Calculated properties

compound & symmetry & experimental value & theory & remark & ΔE_f [eV atom⁻¹] \\
\hline
C10H5ClF2P2OS & P-1 & - & PBEsol+D3 & doubtful: it includes the strain energy of another functional's geometry & -0.16 \\
ZnAs2 & P-3m1 & ZnAs2 (P21/c): formation enthalpy = -41.8 kJ/mol, or -0.144 eV/atom (single crystal, 298.15 K) & GGA-PBEsol & - & 0.09 \\
K2ZrPoO6 & Fm-3m & - & HSE06 hybrid DFT & - & -1.92 \\
MgP2O6 & C2/m & - & r2SCAN meta-GGA & - & -2.40 \\
Na2ScSbSe4 & P2/m & - & GGA-PBEsol & - & -1.11 \\
ordered Cs1.5Na1.5Sb & P3m1 & - & GGA-PBEsol & - & -0.39 \\
Ba3As2Bi & P-62m & - & SCAN & doubtful: it includes the strain energy of another functional's geometry & -1.15 \\
VRuMn2 & P4/mmm & - & TM & not the ground state; doubtful & -0.02 \\